Calculated properties

When SrCuSb [P63/mmc] is calculated with HSE06, the calculated smallest direct band-gap energy Eg,dir is 1.10 eV and the calculated density is 5.74 g/cc.
We ran HSE06 on Pb2Ti3O8 [C2/m] and found that its calculated band-gap energy is 2.8 eV.
When MgTlAs [F-43m] is calculated with r²SCAN+rVV10, the magnetic moment per atom is 0.0 μB per atom.
We ran HSE06 on ZnSnP2 [Pmc21] and found that its atomic volume is 23 Å^3/atom.
When ordered Na0.5Li0.5TaS2 [P-3m1] (temperature: 300) is calculated with Boltzmann equation in PET-MAD, on a structure that the potential relaxed and DFT didn't, the average phonon thermal conductivity at 300 K from Boltzmann transport with an ML potential is 8.84 W/(m·K), the MLIP-BTE lattice thermal conductivity κL in the best-conducting direction at 300 K is 11.92 W/(m·K), the phonon thermal conductivity κph in the direction where it is lowest, from the Boltzmann equation with an ML potential at 300 K is 2.69 W/(m·K), the κL anisotropy (max/min) at 300 K from the phonon BTE with an ML potential is 4.43, the MLIP-BTE average κ_lat at 300 K with no isotope scattering is 8.89 W/(m·K) and the average fractional linewidth Γ/ω at T = 300 K from the phonon BTE with an ML potential is 1.5 %.
When ScZrGe2 [Cmcm] is calculated with a learned potential, quasi-harmonic to first order, on a structure that the potential relaxed and DFT didn't, the mean linear thermal expansivity at 300 K calculated with a machine-learned force field (MLFF) is 9.6 ppm/K, the mean αL (ML potential, 300–1000 K) is 10.2 ppm/K, the average Grüneisen parameter at 300 K from a machine-learning potential is 1.55, the constant-volume temperature derivative of pressure at 300 K from a machine-learned force field is 3.05 MPa/K, the linear thermal expansion coefficient along the a axis at 300 K from a machine-learning potential is 7.5 ppm/K and the αb (300 K, MLIP) is 10.0 ppm/K.
When SbCl3 [P63/mmc] is calculated with HSE06+D3, the calculated smallest direct band-gap energy Eg,dir is 3.90 eV, the calculated density is 3.07 g/cc and the decomposition energy ΔEd (compound minus competing phases) is 193 meV/atom. Experiment gives SbCl3 (Pnma) a density of 3.14 g/cm³ (288 to 298 K).
We ran HSE06 on LiSr4N2F3 [C2/m] and found that its calculated smallest direct band-gap energy Eg,dir is 2.56 eV.